First-principles data

[HSE06] TiNiAl2(110) surface (space group P4/mmm), 6.0 Å film: WF = 4.36 eV
[HSE12s] AgCu4(110) surface (space group P4/nmm), 7.6 Å film: WF = 4.28 eV
[HSE06] Mg2Sc6N(111) surface (space group Fm-3m), 15.7 Å film: WF = 4.04 eV
[BEEF-vdW] HfCrAl4(001) surface (space group Pmma), 19.7 Å film: WF = 4.42 eV